DFT results

- Fe1 Sb5 Zr3 [P6$_3$/mcm, #193]: r2SCAN meta-GGA ΔE$_f$ -0.31 eV/atom
- Cl1 H1 Li2 O1 [Pmma, #51]: r²SCAN+rVV10 atomic volume 11.1 Å^3/atom